Simulation summary

When β-SiC (carriers: electrons) is calculated with a thermal average over PBEsol's bands (fitted to HSE06's), the electron conductivity effective mass (HSE06) is 0.290 m₀.